- diamond cubic Si (Fd-3m, No. 227), S-vacancy complex (S_Si–V_Si), charge +1, spin 1/2, about Cs symmetry, nucleus: Si with 4 Si at 2.34 to 2.38 Å, 5.91 Å from the atom with the most spin, mean of 2 alike: DD-PBE0 on HSE06 geometries (remark: the isotropic part lacks core polarization) isotropic hyperfine interaction with the ²⁹Si nucleus -17.9 MHz, A_dip(²⁹Si) (A∥ = A_iso + 2A_dip) -3.49 MHz
- beta-Si3N4, interstitial Ta atom (Ta_i), charge +1, spin 1, about S6 symmetry, nucleus: Si with 4 N at 1.72 to 1.76 Å, 3.48 Å from the atom with the most spin, mean of 6 alike: r2SCAN on HSE06 geometries (remark: the isotropic part lacks core polarization) isotropic hyperfine interaction with the ²⁹Si nucleus -7.12 MHz, A_dip(²⁹Si) (A∥ = A_iso + 2A_dip) -0.42 MHz
- α-quartz SiO2 (P3221, No. 154), Ga-for-Si substitution (Ga_Si), charge 0, spin 1/2, about C1 symmetry, nucleus: Si with 4 O at 1.60 to 1.62 Å, 4.06 Å from the atom with the most spin: PBEsol on HSE06 geometries (remark: HSE06, which gave the structure, may spread the hole too far; the isotropic part lacks core polarization) isotropic hyperfine interaction with the ²⁹Si nucleus 6.55 MHz, A_dip(²⁹Si) (A∥ = A_iso + 2A_dip) -0.44 MHz
- 4H-SiC, N-for-C substitution neighboring an interstitial F atom (N_C–F_i), 4H polytype, charge +1, spin 1/2, on the quasi-cubic site of C, about Cs symmetry, nucleus: Si with 4 C at 1.87 to 1.91 Å, 2.44 Å from the atom with the most spin: HSE06 (remark: this charge is never the stable one; the isotropic part lacks core polarization) isotropic hyperfine interaction with the ²⁹Si nucleus -20.9 MHz, A_dip(²⁹Si) (A∥ = A_iso + 2A_dip) -0.28 MHz
- zinc-blende Si0.5Ge0.5, germanium–silicon divacancy (V_Ge–V_Si), an ordered alloy, charge +1, spin 1/2, about Cs symmetry, nucleus: Si with 3 Ge at 2.42 to 2.54 Å, 3.65 Å from the atom with the most spin, mean of 2 alike: DD-PBE0 on HSE06 geometries (remark: the isotropic part lacks core polarization) isotropic hyperfine interaction with the ²⁹Si nucleus -28.5 MHz, A_dip(²⁹Si) (A∥ = A_iso + 2A_dip) -1.45 MHz